Computed values

formula, space group, case, method, surface energy [J/m2]
InGaAlP3, P3m1, "(11-20) surface, 5.9 Å film", DFT-PBEsol, 0.85